Computed values

At the HSE level, ordered Cd0.5Hg0.5Se in P1 shows a calculated largest energy gap near the Fermi level of 0.615 eV and a calculated highest occupied to lowest unoccupied eigenvalue gap of 0.615 eV.
At the r2SCAN+D3(BJ) level, a sheet of yttrium(III) bromide in R-3 (2 layers) shows a cleavage energy Ecl of 0.17 J/m².
At the optPBE-vdW level, AsCSc3 in Cmcm shows an electronic density of states near the Fermi level (within about 0.4 eV) of 0.748 states/eV per atom.
According to r²SCAN, the (001) surface of IrBiSe in P213 (12.6 Å film) has an electron affinity χ of 4.41 eV.
At the r2SCAN+rVV10 level, a Sb dopant on a vanadium site (Sb_{V}) in cesium vanadium bromide (Cs2VBr6) in Fm-3m (1 in 4) shows a calculated largest energy gap near the Fermi level of 0.877 eV and a calculated highest occupied to lowest unoccupied eigenvalue gap of 0.000 eV.
At the r2SCAN+D3(BJ)-ATM level, a (11-20) slab of trigonal lithium hexafluorozirconate (10.0 Å film) shows an electron affinity χ of 2.18 eV.
According to r²SCAN, an As dopant on a Te site (As_{Te}) in ordered Mg0.5Cd0.25Hg0.25Te in I-4 (1 in 16) (remark: doubtful) has a net magnetic moment of the simulation cell (spin only) of 0.301 μ_B and a largest single-site spin moment (m_max) of 0.071 μ_B.
According to vdW-DF3-opt2, a (100) slab of IrPt intermetallic in P4/nmm (5.5 Å film) (remark: doubtful: it includes the strain energy of another functional's geometry) has a surface formation energy of 2.56 J/m².